compound, symmetry, case, functional, remark, spin density integrated over the atom's Voronoi cell [electrons]
monoclinic hafnium dioxide, "P21/c, #14", "F_O-La_Hf, charge -1, spin 1/2, on the O site with 3 Hf at a mean 2.08 Å, about C1 symmetry, nucleus: Hf with 7 O at 2.05 to 2.23 Å, 3.36 Å from the atom with the most spin", PBEsol on HSE06 geometries, this charge is never the stable one, 0.038